Simulation summary

monoclinic Ba3CuPu2O9 (space group C2/m) by r²SCAN → electron DOS effective mass 14 m0, effective conduction band density of states (300 K) 1.3e+21 per cm³, energy separation to the next conduction band of the same spin 0.04 eV, hole effective mass 6.3 m0, valence-band density-of-states effective mass 5.5 m0, Nv at 300 K 3.3e+20 per cm³
tetragonal La2Pd4GaSn3 (space group P-4m2) by r²SCAN → occupation n_4s per Ga atom 1.2, mean energy of the filled gallium 4s states measured from the Fermi level -6.29 eV, occupation n_4p per Ga atom 2.1, mean energy of the filled gallium 4p states measured from the Fermi level -2.65 eV, occupation n_5s per Sn atom 1.3, mean energy of the filled tin 5s states measured from the Fermi level -7.72 eV
orthorhombic W2B3 (space group Imm2) by r²SCAN → colour parameter L* 78, CIELAB a* (+ red, − green) 0.00, yellowness (b*) 10, CIE 1976 a,b chroma 10
monoclinic Mg3Zn3As4 (space group Cm) by r²SCAN → average QTAIM atomic volume of Mg 6.8 Å3, average QTAIM atomic volume of Zn 16.8 Å3, average QTAIM atomic volume of As 36.8 Å3
trigonal KCrVCl6 (space group P-31c) by r²SCAN+U+rVV10 → average QTAIM atomic volume of K 21.6 Å3, average QTAIM atomic volume of Cr 9.2 Å3, average QTAIM atomic volume of V 11.1 Å3, average QTAIM atomic volume of Cl 30.3 Å3
hexagonal Ca3PdGa3Si2 (space group P-62m) by r²SCAN (remark: metallic, and in good metals electrons carry most of the heat) → bulk-to-shear modulus ratio 1.44, longitudinal wave velocity 5.44 km/s, vt 3.27 km/s, Debye-averaged speed of sound 3.61 km/s, TD 398 K, minimum lattice thermal conductivity κ_min 0.91 W/(m·K)
trigonal MgCoF6 (space group P-31c) by r²SCAN+U → mh* (ab plane) 5.3 m0, mh* (∥ c) 4.5 m0
tetragonal SrAgZnGa2 (space group I-4m2) by r²SCAN → absorption cross section per particle volume (C_abs/V) for a small sphere immersed in water, 400 to 700 nm 21 μm²/μm³, absorption cross section per particle volume (C_abs/V) for a small sphere immersed in water, 700 to 1350 nm 6.3 μm²/μm³
Ca2LaAl6 (space group P6/mmm) by r²SCAN → V/N 23.5 Å³/atom
Ca2Cu4GeSb3 (space group P-4m2) by r²SCAN → shortest Cu–Sb bond length 2.53 Å, shortest Cu–Ge bond length 2.60 Å, shortest Ca–Sb bond length 3.28 Å
Nb2Co2Ir (space group P4/mbm) by r²SCAN → Co spin moment magnitude (with SOC) 1.10 Bohr magnetons
trigonal cesium hexachlorocerate(IV) (space group P-3m1) by r²SCAN+rVV10 shifted to the HSE06 gap → n(E ⊥ c) at 589 nm 1.87, refractive index nc at 589 nm 1.83